Formula, System, Method, Remark, avg. NN bond length at the Si atom [Å], Shortest distance from Si to an atom in its first coordination shell [Å], Length of the longest bond between silicon and its nearest neighbours [Å], Shift of Si away from its nominal lattice site [Å], Mean nearest-neighbour distance at the substitution site in the pristine host [Å]
α-Ga2O3 (R-3c) with Si at 6.25% of the Ga positions and a dopant density of 2.6 × 10²¹ /cm³, "periodic array of neutral dopants, at the undoped r2SCAN lattice, site symmetry 3", r²SCAN, not checked against measurements, 1.827, 1.765, 1.890, 0.11, 1.999